{"formula": "cubic Ag8B3C", "sg": "#221", "xc": "r²SCAN", "remark": "doubtful: the cell and its end members may not have kept one structure", "energy of mixing from Ag2B and Ag2C in the Fm-3m structure [meV/atom]": -3.937}
{"formula": "Ag4BC", "sg": "P4/mmm", "xc": "HSE", "remark": "doubtful: it includes the strain energy of another functional's geometry", "energy of mixing from Ag2B and Ag2C in the Fm-3m structure [meV/atom]": -6.196}